Simulation summary

Q: What does PBEsol + Landauer transport give for Cl at the asymmetric 82° grain boundary (-1 3 -2)/(-1 0 1) in C54 TiSi2 (lowest arrangement found, 4.97 solute atoms per nm², with a the shortest axis and c the longest) (remark: the same calculation in r2SCAN missed its lab check on pure metals' clean boundaries; the solute changed the boundary's structure; a lower structure may exist)?
A: The RA_doped − RA_clean is 0.8 fΩ m², the Sharvin-corrected specific resistance is 2.81 fΩ m², the R̄ (incident from (-1 3 -2) grain) is 63.7 %, the R̄ (incident from (-1 0 1) grain) is 64.6 % and the specific Landauer conductance (per unit area) is 0.2285 ×10¹⁵ S/m².

Task: estimate the PBEsol on r²SCAN+rVV10 geometries result for a substrate-free HfO₂ film 6 cation layers thick, cut parallel to the (100) plane of the monoclinic P21/c crystal (pristine surface, (2×1) cell) (remark: not checked against measurements).
Answer: surface energy per unit area (mean of both faces) 1.8 J/m², excess energy over the monoclinic bulk crystal (space group P21/c) 513.6 meV per cation and absolute vacuum-level difference between the two surfaces 0.00 eV

Q: What does r²SCAN-D4//ωB97X-D3(BJ) give for gaseous SF3Cl (name: chlorotrifluorosulfur) (remark: not checked against measurements)?
A: The IP_vert is 11.75 eV, the AIE (cation is a loosely bound fragment complex) is 10.50 eV, the vertical electron affinity is 0.55 eV and the anion vertical detachment energy is 4.08 eV.

Q: What does PBE0-D3(BJ) give for the gas-phase reaction SiH3(NEt2) + NH3 → SiH2(NH2)(NEt2) + H2 (remark: not checked against measurements; the barrier from the reactants' complex may be much higher)?
A: The Δ‡H (one step, 298 K, from separated reactants) is 127.7 kJ mol⁻¹ and the activation entropy ΔS‡ at 298 K and 1 bar, elementary step, referenced to the isolated reactants is -166 J/(mol K).

Q: What does PBEsol on rescaled r²SCAN geometries give for cleavage through a sheet of Se on Al sites in the (111) plane of Al (space group Fm-3m) (3.63 Se per nm² or 1 per 4 primitive cells of the plane, neutral cell, cut between atomic planes 2.30 Å apart) (remark: not checked against measurements)?
A: The change in rigid work of separation per Se atom relative to the pure crystal is -0.89 eV, the maximum traction under rigid separation (estimated at the r2SCAN peak-traction opening) is 9.22 GPa and the relative change in maximum cleavage stress with respect to the pristine crystal, estimated at the separation where the r²SCAN traction peaks is -24.1 %.

Task: estimate the optB88-vdW//rev-vdW-DF2 result for CoH(PF₃)₂(ads) on Co(0001) (remark: the same calculation in rev-vdW-DF2 missed its lab check; some starts fell apart, so it may be short-lived).
Answer: formation energy relative to Co(s), HF(g), PH₃(g) and H₂(g) -5.07 eV

Q: What does ωB97M-V/SMD//B3LYP-D4 give for the oxidation of the germanium model compound Ge(GeH₃)₂F–GeH₃ at its Ge–Ge bond by the HO₂⁻ anion in water (extra explicit H2O: 3, etchant: 1 mol/L, reaction type: multistep oxidation) (remark: this method missed its lab check)?
A: The ΔE_elec of the reactant complex vs. separated reactants is -37.1 kJ mol⁻¹, the electronic energy of INT (adduct) relative to infinitely separated reactants is -72.5 kJ mol⁻¹, the electronic energy of the second transition state relative to the separated reactants (Ge-O forms, Ge-Ge breaks and O-O breaks) is 16.3 kJ/mol and the electronic energy change from the isolated reactants to the product complex is -437.1 kJ mol⁻¹.

Q: What does transition-state theory on HSE06-D3(BJ)//r²SCAN+rVV10 give for the reaction O-H* + Al(iBu)3 → O-Al(iBu)2* + isobutane (Al(iBu)3 = triisobutylaluminium) on methylated amorphous SiO2 (a model of SiOCH), with 2.8 Si-CH3 and 1.4 OH per nm² (1.45 nm² cell, gas at 10 Pa) (remark: r2SCAN+rVV10 missed its lab check on sticking probabilities; crowded by its periodic images; one patch of a glass that a learned potential made; the slab may have a lower form)?
A: The lg(r_net / s⁻¹) per site, competing pathways excluded, T = 150 °C is 4.3, the lg(r_net / s⁻¹) per site, competing pathways excluded, T = 250 °C is 4.2, the lg(r_net / s⁻¹) per site, competing pathways excluded, T = 350 °C is 4.2 and the lg(r_net / s⁻¹) per site, competing pathways excluded, T = 450 °C is 4.1.